Ga-Zn-O in the amorphous phase (Ga:Zn at. ratio 5:1), O atom (bonded to 3 Ga; 3.16 Å from the defect) (the higher in coupling of 2 such) at interstitial H (charge +1; as a hydroxyl; nearest metals Ga at 2.5 Å, Ga at 2.5 Å, Zn at 2.6 Å, Zn at 2.9 Å and Ga at 3.1 Å) by LAK on r2SCAN geometries (remark: such values missed their lab check; a learned potential made the glass) → NQCC C_Q for ¹⁷O 4.17 MHz
Si(100)-(2×1), with one F on each dimer atom, etch step (*O)(*Si)(*SiF)SiF + HF(g) → (*O)(*Si)SiF2 + *SiHF (HF breaking the Si-Si dimer bond; O inserted in one of its back bonds), 1.18 nm² cell by HSE06-D3(BJ)//r2SCAN+rVV10 with a CCSD(T) cluster correction (remark: r2SCAN+rVV10 missed its lab check on barriers) → activation barrier relative to the adsorbed reactants 1.80 eV, TS energy relative to isolated reactants 1.52 eV, backward activation energy Ea,b 3.51 eV
In-Zn-O in the amorphous phase (In:Zn at. ratio 2:1), O atom (bonded to 3 In and 1 Zn at 2.09 to 2.14 Å), non-defective cell, melt-quench realization 2 by HSE06 on r2SCAN geometries (remark: such values missed their lab check; a learned potential made the glass) → NQCC C_Q for ¹⁷O -2.69 MHz
gas-phase reaction [CuH]2 → 2 CuH by a collision-limit estimate on CCSD(T)//PBE0-D3(BJ) (remark: not checked against measurements) → upper-bound log10 k(p→∞) at 200 °C, with k in s⁻¹ -0.1, upper-bound log10 k(p→∞) at 300 °C, with k in s⁻¹ 2.5, upper-bound log10 k(p→∞) at 400 °C, with k in s⁻¹ 4.4
Ti in P6₃/mmc, no. 194, randomly distributed substitutional P on Ti sites, N_defects/N_sites = 12.0/100, static ions, directional average by LDA + Kubo-Greenwood on PBEsol geometries (remark: not checked against measurements; the lattice partly rebuilt itself on relaxing; a cell changed shape, which a film might not allow) → ρ_res 157 μΩ·cm, residual resistivity per unit defect concentration 13 μΩ cm per % of sites
β-ZrF₄(1̄11) surface, reaction Zr(HCOO)* + F* + HCOOH(g) → Zr(HCOO)2* + HF(g) at a top Zr atom (originally bonded to 6 F), cell area 1.80 nm² by HSE06-D3(BJ)//r2SCAN+rVV10 (remark: not checked against measurements) → reaction energy of ligand uptake 0.08 eV
O vacancy near the amorphous Al₂O₃/β-Ga₂O₃(2̄01) interface, 3-coordinated site (all Al) in amorphous Al₂O₃, 3.4 Å away from interface 2 by TASK (remark: one site in one model; a nearby site is lower; a lower state of another sort isn't counted; a lower structure may be missing; the same calculation in HSE06 missed its lab check) → effective U for charge state +1 -1.10 eV
In-Ga-Zn oxide (amorphous, 2:3:1 metal atomic ratio), O atom (bonded to 2 Ga and 2 Zn at 1.90 to 2.15 Å), non-defective cell, melt-quench realization 2 by LAK on r2SCAN geometries (remark: such values missed their lab check; a learned potential made the glass) → NQCC C_Q for ¹⁷O -2.28 MHz
gaseous SeO2(OH)2, name: dihydroxodioxoselenium by binary-encounter-Bethe (BEB) theory on Hartree-Fock orbitals with an ωB97M-V threshold (remark: not checked against measurements) → total electron ionization (EI) cross-section maximum 8.33 Å², electron energy at the peak of the ionisation cross section 100 eV
amorphous SiO₂ surface with an OH density of 4.1 nm⁻², trimethylaluminium adsorbed on a full inhibitor layer of acetic acid (bound by AcOH + OH* → C2H3O2* + H2O; 3.4 per nm²), less one molecule per cell,, in-plane cell area 1.45 nm², pressure of the gas 10 Pa by transition-state theory on HSE06-D3(BJ)//r2SCAN+rVV10 (remark: not checked against measurements; one patch of a glass that a learned potential made; the slab has a lower form; with estimated vibrations) → log10 θeq of the intact molecule at 250 °C, neglecting reactions -4.1
amorphous InGaZnO₄ with a low mass density of 5.24 g cm⁻³, O atom (bonded to 3 In; 3.24 Å from the defect) at interstitial H (charge -1; as a hydroxyl; nearest metals Ga at 2.5 Å, Zn at 2.5 Å, In at 2.7 Å, Zn at 3.0 Å and In at 3.1 Å) by r2SCAN meta-GGA (remark: such values missed their lab check; a learned potential made the glass; it may ionize in a larger cell; metals trap two of the electrons, and in HSE06 such forms are almost never as stable as charge +1; includes a lasting rearrangement of the glass) → NQCC C_Q for ¹⁷O 5.74 MHz, ηQ 0.76
In-Ga-Zn oxide (amorphous, 1:1:2 metal atomic ratio), Zn atom (bonded to 4 O; 3.08 Å from the defect) at interstitial H (charge -1; as a hydroxyl; nearest metals Zn at 2.4 Å, Zn at 2.5 Å, Zn at 2.6 Å, In at 2.8 Å and Zn at 3.1 Å) by LAK on r2SCAN geometries (remark: such values missed their lab check; a learned potential made the glass; it may ionize in a larger cell; metals trap two of the electrons, and in HSE06 such forms are almost never as stable as charge +1) → ⁶⁷Zn NQCC (C_Q) 15.1 MHz
H/Ge(100)-(2×1) (1 H on each dimer atom), ordered monolayer of the alkene C13H26 (Ge-H* + R-CH=CH2 → Ge-CH2CH2R*, R = undecyl), surface density 3.13 molecules per nm², 1 in each cell by rev-vdW-DF2 (remark: this kind of calculation missed its lab check) → adlayer thickness from the outermost atom of the uncoated surface to that of the adsorbates, disregarding hydrogen 10.3 angstrom
gaseous In(acac)3, name: tris(acetylacetonato)indium by ωB97M-V//ωB97X-D3(BJ) → C 2p AO contribution to the ionized MO (vertical ionization) 61 %, O 2p AO contribution to the ionized MO (vertical ionization) 34 %, root-mean-square orbital radius r_rms of the electron removed by vertical ionization 1.7 angstrom
polar orthorhombic (Pca21) ZrO2 with Zn on 3.12% of the cation sites and compensating vacancies on 1.56% of the O sites, stress-free, one quasi-random Zr31ZnO63 cell by r2SCAN+rVV10 → mean BEC of Zn 2.42 e, mean BEC of Zr 5.35 e, mean BEC of O -2.67 e
surface reaction CH₃C(CH)OH_ads → CH₃C(CH)O_ads + H_ads on single-crystal Ru(101̄5) by harmonic transition-state theory on RPBE//rev-vdW-DF2 → lg(k_fwd/s⁻¹) at 200 °C 8.8, lg(k_fwd/s⁻¹) at 300 °C 9.6, lg(k_fwd/s⁻¹) at 400 °C 10.2, 300 °C reverse rate constant per site at unit coverages, log10(k/s⁻¹) 4.2
monoclinic (P21/c) ZrO₂ where Al and Ti occupy 12.5% and 6.25% of the cation sites and compensating vacancies occupy 3.12% of the O sites, stress-free, Zr₂₆Al₄Ti₂O₆₂ SQS supercell, one configuration by HSE06 hybrid DFT (remark: not checked against measurements) → theoretical band gap (counting any defect levels) 4.8 eV
B-doped wurtzite GaN with B on 25% of cation sites, stress-free, Ga₃₆B₁₂N₄₈ SQS supercell, one configuration by r2SCAN meta-GGA (remark: the same calculation in r2SCAN+rVV10 missed its lab check) → ε∞ perpendicular to c 5.29, extraordinary component of the high-frequency dielectric tensor, E ∥ c 5.53
Al₃Ti in I4/mmm, no. 139, Co dopant on a Ti site, D0_22 structure by r2SCAN meta-GGA (remark: not checked against measurements; it's magnetic in only some functionals) → E_f − E_f,min for Co sites, Al-rich limit bounded by zero native defect formation energy 0.00 eV, E_f − E_f,min for Co sites, Ti-rich limit bounded by zero native defect formation energy 0.84 eV, E_f − E_f,min for Co sites at mid-range chemical potentials 0.00 eV
P segregant at the Σ11 (113)[11̄0] STGB in fcc Cu, lowest-energy interstitial site, one solute atom per 0.85 nm² by r2SCAN meta-GGA (remark: this method missed its lab check) → impurity segregation energy with respect to the substitutional position in bulk Cu (negative = attractive) 0.42 eV
In-Ga-Zn oxide (amorphous, 1:3:2 metal atomic ratio), Ga atom (bonded to 5 O at 1.86 to 2.02 Å), non-defective cell, melt-quench realization 3 by r2SCAN with semicore states (remark: such values missed their lab check; a learned potential made the glass) → ⁷¹Ga quadrupolar coupling constant C_Q 25.3 MHz
thermal ALD recipe for Rh on Rh(111) that doses ethylcyclopentadienylrhodium dicarbonyl, O₃ and H₂ in that order, doses: 10 Pa for 2 s then 100 Pa for 10 s then 100 Pa for 10 s, with 5 s purges by a mean-field microkinetic model on r2SCAN+rVV10//rev-vdW-DF2 (worse than guessing on published processes) (remark: this model missed its lab check; depends on steps whose barriers are unknown; the model has no sink for the precursor's carbon, so any that stays limits growth; the slab's lower magnetic state isn't used; no growth of Rh; that may be false, as this functional puts deposition too far uphill; not yet steady) → net growth per cycle of rhodium at a deposition temperature of 100 °C 0.017 atoms/nm²
In-Ga-Zn oxide (amorphous, 2:1:1 metal atomic ratio), O atom (bonded to 3 In; to 4 In without the defect; 3.77 Å from the defect) at an O vacancy holding one H (charge -1; as H on metal; the missing O was bonded to 3 In and 1 Ga; nearest metals In at 1.8 Å, In at 2.4 Å, Ga at 2.6 Å, In at 3.5 Å and In at 3.6 Å) by HSE06 on r2SCAN geometries (remark: such values missed their lab check; a learned potential made the glass; it may ionize in a larger cell; metals trap two of the electrons, and in HSE06 such forms are almost never as stable as charge +1; includes a lasting rearrangement of the glass) → NQCC C_Q for ¹⁷O 3.63 MHz
gaseous CMe, name: methylcarbon by PBE0-D3(BJ)//ωB97X-D3(BJ) (remark: not checked against measurements) → vertical ionization energy 8.86 eV, adiabatic ionization potential 8.58 eV, vertical EA 0.28 eV, vertical photodetachment energy of the anion 0.75 eV
gaseous InMe2(OCH2CF3)⁻, doublet, anion of: dimethyl(2,2,2-trifluoroethoxo)indium by ωB97X-D3(BJ) → ZPE correction 3.147 eV
an isolated pair of neutral C and Zr atoms, lowest electronic state found, the interaction energy over the bare nuclei's repulsion by scalar-relativistic r2SCAN (remark: not checked against measurements; r2SCAN's free Zr atom has a configuration that isn't the lowest in CCSD(T)) → interatomic screening function at 0.7 Å separation 0.0369, interatomic screening function at 0.8 Å separation 0.0248, interatomic screening function at 0.9 Å separation 0.0162, interatomic screening function at 1 Å separation 0.0101, interatomic screening function at 1.1 Å separation 0.00589, interatomic screening function at 1.2 Å separation 0.00293
sinoite (N₂OSi₂), vacant N site, q = +2, S = 1/2, approximately C1 symmetry by DD-PBE0 on HSE06 geometries (remark: this charge is never the stable one) → integrated spin density summed over all N sites 0.23 electrons, integrated spin density summed over all O sites 0.09 electrons, integrated spin density summed over all Si sites 0.68 electrons
IrF⁻ + F dissociation channel of electron attachment to an isolated IrF₂ molecule by ωB97M-V//ωB97X-D3(BJ) (remark: not checked against measurements) → 0 K thermochemical limit for the reaction 3.31 eV
O₂ adsorption on chlorinated monoclinic HfO₂(1̄11) bearing 2.3 μ1-Cl and 6.9 μ2-Cl per nm², adsorbed without dissociation, 0.76/nm² by RPBE-D3//r2SCAN+rVV10 (remark: not checked against measurements) → Ead (negative values indicate attraction to the surface) -0.10 eV
NTi in Fm3̄m, no. 225, freestanding 4.02 nm thick membrane with (100) surface orientation, made, 19 monolayers, 300 K, transport along [011] by PBEsol on rescaled r2SCAN geometries (remark: not checked against measurements) → ballistic conductance normalised to width 62.9 G₀/nm, area-specific ballistic conductance G_bal/A 1.22 ×10¹⁵ S/m², bulk-normalized ballistic conductance per area 0.961, σ/σ_bulk (same constant τ) 0.914
clean 2×2-reconstructed AlN(0001) with aluminum adatoms, reaction H2O(g) → OH* + H* (dissociative adsorption; OH goes to the Al rest atom and H to the Al adatom) at an adatom and the nearest rest atom (bare Al and bare Al), simulation cell of area 1.00 nm² by transition-state theory on HSE06-D3(BJ)//r2SCAN+rVV10 (remark: r2SCAN+rVV10 missed its lab check on barriers) → base-10 logarithm of the forward reaction rate constant (s⁻¹) from the adsorbed complex at 1100 °C 12.1, base-10 logarithm of the forward reaction rate constant (s⁻¹) from the adsorbed complex at 1350 °C 12.3, base-10 logarithm of the forward reaction rate constant (s⁻¹) from the adsorbed complex at 1600 °C 12.5
Ruddlesden-Popper Sr3Ti2O7 with 2 Zr for Ti in 2 formula units, lowest arrangement found, stress-free, space group P21/m by r2SCAN+rVV10 (remark: not checked against measurements; its symmetry isn't settled) → effective coordination number (ECN) of zirconium 6, largest deviation of Zr from its ideal lattice site 0.04 angstrom, mean Ti–X distance (X = bonded atom) 1.958 angstrom, shortest bond distance involving titanium 1.939 angstrom, effective coordination number (ECN) of titanium 6, largest deviation of Ti from its ideal lattice site 0.09 angstrom